Computed values

Formula	System	Method	Remark	Result
porous organosilicate glass (SiCOH) with two methyl groups to three Si (modelled as Si27C18O45H54)	reaction Si-CH3 + HF → Si-F + CH4 of one molecule with one Si-CH3 bond, at one 1.83 Å bond picked as typical, with the attacked Si bonded to 3 O and 1 C, and the leaving C to 3 H and 1 Si at angles of 110°, 110° and 112° to the bond, in the product	r²SCAN+rVV10	the glass is a bond-switching model	Bader charge on Si at the site of attack 3.28 e; QTAIM charge of the molecule's F atom -0.84 e
OSG (SiCOH) with one methyl group per Si atom (modeled as Si₂₂C₂₂O₃₃H₆₆)	reaction Si-CH3 + HF → Si-F + CH4 of one molecule with one Si-CH3 bond, one representative site, still adsorbate-free, r(Si–C) = 1.84 Å, first shell of attacked Si: 3 O + 1 C, of leaving C: 3 H + 1 Si, at 110°, 111° and 113° from the C–Si bond	r²SCAN+rVV10	the glass is a bond-switching model	Bader charge on Si at the site of attack 3.15 e; net atomic charge of the leaving C from Bader analysis -0.75 e